1. wurtzite GaN (P6_3mc, no. 186), sodium atom occupying a gallium lattice site, charge +1, spin 3/2, about C3v symmetry, nucleus: N with 3 Ga at 1.90 to 1.91 Å and 1 Na at 2.22 Å, 3.55 Å from the atom with the most spin: DFT-HSE06 isotropic hyperfine parameter A_iso of ¹⁴N 5.39 MHz, ¹⁴N anisotropic hyperfine constant b (A∥ = a + 2b) 3.82 MHz, ¹⁴N NQCC -0.26 MHz, quadrupolar asymmetry parameter ηQ 0.00, spin-up minus spin-down electron count in the atom's Voronoi cell 0.242 electrons, s-orbital spin population in the atom's PAW sphere 0.009 electrons
2. the gas-phase ion-pair formation e⁻ + MnCpF → MnCp⁺ + F⁻ + e⁻: ωB97M-V//ωB97X-D3(BJ) (remark: not checked against measurements) thermochemical threshold Eth(0 K) 8.83 eV
3. diamond cubic Si, substitutional arsenic dopant paired with a substitutional arsenic dopant, in its lowest form at each charge: DFT-r2SCAN (remark: the pair may not be bound) relaxation volume ΔV_rel of the +2 charge state, Fermi energy at the valence band edge 6.0 Å3, defect relaxation volume in charge state +2 at EF = E_CBM 0.3 Å3, dE_f/dε_∥ ((001) biaxial strain, tension positive, charge state +2, EF = E_VBM) -46 meV/%, rate of change of formation energy with axial tensile strain, stress applied along [110] only, charge +2, electron chemical potential at the valence band maximum -21 meV/%
4. the gas-phase reaction Al(CH3CH(CH3)O)(CH3)2 + Si(OH)3(Si(OH)3) → Al(Si(OH)3)(CH3)2 + Si(OH)3(OCH(CH3)2), second reactant: a molecular model of an oxygen vacancy, which is an Si-Si bond; surface modeled: silica: ωB97X-D3(BJ) first reactant's reacting Al–O bond length 1.70 Å, Al–O Mayer bond order in the first reactant (reacting bond) 1.14, Al partial charge in the first reactant (Hirshfeld scheme) 0.61 e, length of the Si-Si bond of the second reactant that undergoes reaction 2.32 Å, Si-Si Mayer bond order (reacting bond, second reactant) 0.88, second reactant's Hirshfeld charge on the reaction-site silicon atom 0.42 e
5. La+P co-substituted Hf0.5Zr0.5O2 with the tetragonal P42/nmc structure (cation-site fractions: 6.25% La, 6.25% P), stress-free, one quasi-random Hf14Zr14La2P2O64 cell: DFT-PBEsol (remark: not checked against measurements; the tetragonal cell is distorted, and is tetragonal only on average; the cell is held, and may deform if free) ε∞ (mean) 5.16
6. O3 on the (111) surface of rhodium precovered with 6.0 oxygen atoms per nm², 1.01 nm² cell: rev-vdW-DF2 (remark: this method missed its lab check on clean surfaces; an adsorbed state may be short-lived; it may split as it lands) adsorption energy (negative values indicate binding) -2.25 eV
7. a-In–Ga–Zn–O with cation ratio In:Ga:Zn = 5:1:6, O atom (bonded to 3 In and 1 Ga at 1.87 to 2.61 Å), defect-free, quenched sample 1: LAK on r2SCAN geometries (remark: such values missed their lab check; a learned potential made the glass) ¹⁷O quadrupolar coupling constant C_Q 3.12 MHz
8. cubic TiN (Fm-3m, no. 225), (111)-oriented surface, 17.1 Å slab, with a stepped cut in a cell of 5.98 × 5.98 Å at 60°, on one of the slab's two faces, for the N atom 2.18 Å below the outermost atom: DFT-r2SCAN (remark: r2SCAN probably overstates the clean faces' magnetism) Bader charge -1.67 e, shortest nitrogen-titanium distance 1.974 Å